With SevenNet-0 (machine-learned potential), we obtain for TiWCo9Cu intermetallic (No. 160) (remark: without LO-TO splitting) an ω_max(Γ) of 293 1/cm. With MACE-MPA-0 (machine-learned potential), we obtain for SrPtGa intermetallic (No. 198) (remark: without LO-TO splitting) an ω_max(Γ) of 203 1/cm.